First-principles data

| formula | method | remark | E_seg relative to the most stable bulk Ru site (negative = bound) [eV] |
|---|---|---|---|
| Mg diffusion along the (11-21)[1-100] symmetric tilt grain boundary in hcp Ru | r2SCAN | this method missed its lab check | -0.61 |